Ti2ZrBa3O9 (P4/mmm, tetragonal), shear strain of +1.5% between the [100] and [001] directions; PBEsol; average distance from each atom to its closest neighbor 2.152 Å; d_min(Ti–first shell) 1.936 Å; longest Ti–neighbour distance in the first coordination sphere 2.029 Å